Crystal & Case & Method & Remark & Vertical CTL (+1 → 0) referenced to the Si VBM [eV] & Franck-Condon relaxation energy in charge state 0 after the vertical transition from +1 [eV] & Vertical CTL (0 → +1) referenced to the Si VBM [eV] & Franck-Condon relaxation energy in charge state +1 after the vertical transition from 0 [eV] & Configuration coordinate displacement ΔQ for the +1/0 transition [amu^½ Å] \\
\hline
interstitial H in the SiO$_2$/Si(110) interface region & interface 2, 3.4 Å deep in Si, 2 bonded Si neighbours when charged +1, 1 when charged -1 & HSE & one site in one model; a metastable level; its depth differs with its charge; this method missed its lab check; includes rebonding & 1.20 & 0.27 & 0.69 & 0.25 & 6.1 \\